At the r2SCAN+rVV10 level, RbTl2ScF6 (Fm-3m) shows a formation energy of -3.05 eV per atom.